DFT results

Formula	Symmetry	Theory	Result
orthorhombic MnBO3	#62	DFT (PBEsol)	lead of the best altermagnetic order over the best other 1.6 meV per magnetic atom; mean altermagnetic splitting 0.080 eV; largest altermagnetic splitting 0.41 eV; spin polarisation of a current along its best direction 58 %
alpha-Fe2O3	R-3c	r2SCAN meta-GGA	lead of the best altermagnetic order over the best other 114.6 meV per magnetic atom
orthorhombic BaMnSb2	#44	r²SCAN+rVV10	lead of the best altermagnetic order over the best other 0.3 meV per magnetic atom; mean altermagnetic splitting 0.007 eV; largest altermagnetic splitting 0.12 eV
tetragonal FeOCl	#84	r²SCAN+rVV10	lead of the best altermagnetic order over the best other 8.1 meV per magnetic atom; mean altermagnetic splitting 0.094 eV; largest altermagnetic splitting 0.42 eV